Computed values

reaction Al(hfac)I* → Al(hfac)* + I* on Al/Cu-terminated η2-CuAl(001) (axes b < c < a), hfac: hexafluoroacetylacetonate by rev-vdW-DF2 → aluminum-iodine distance in the activated complex (bond being broken) 3.17 Å, rigid-slab imaginary frequency at the first-order saddle point, given as a positive number 22 cm⁻¹, q_ads(TS), net Bader charge -1.92 e, ZPE correction to the forward barrier -0.02 eV
perovskite BaZrO3 containing 1 Ba vacancy and 2 interstitial H per 8 formula units, lowest-energy ordering found, stress-free Pmm2 structure by r2SCAN+rVV10 (remark: not checked against measurements) → average Ba bond length 2.912 Å, min. Ba bond length 2.768 Å, effective coordination number of Ba 11.0, greatest distance of any Ba atom from its ideal site 0.18 Å, average Zr bond length 2.100 Å, min. Zr bond length 2.041 Å
elementary step Ru(dmbd)(CO)3* → Ru(CO)3* + dmbd* on CO-precovered Ru(0001) (7.5 CO/nm²), 1.59 nm² cell, dmbd: 2,3-dimethylbutadiene by harmonic transition-state theory on optB88-vdW//rev-vdW-DF2 (remark: the same calculation in rev-vdW-DF2 missed its lab check on clean surfaces' barriers; DFT didn't follow the whole path; an earlier saddle may be higher; may be too fast, as any rise to the separated fragments isn't counted) → log10(kf/s⁻¹) at 200 °C -13.1, log10(kf/s⁻¹) at 300 °C -8.7, log10(kf/s⁻¹) at 400 °C -5.7, log10 of the reactive sticking coefficient at 300 °C, neglecting site blocking by the layer -3.0
Mo (Im-3m), free-standing 2.9 nm thick (110) film, 13 atomic layers, with 7.1 F atoms/nm² adsorbed in an ordered layer on the top face, 300 K, current along [001] by RPBE on rescaled r2SCAN geometries (remark: not checked against measurements) → conductance per unit width in the ballistic limit (Fermi energy shifted by -0.2 eV) 38.4 G₀/nm, conductance per unit width in the ballistic limit (Fermi energy shifted by -0.1 eV) 39.2 G₀/nm, conductance per unit width in the ballistic limit (Fermi energy shifted by +0.1 eV) 40.1 G₀/nm, conductance per unit width in the ballistic limit (Fermi energy shifted by +0.2 eV) 42.1 G₀/nm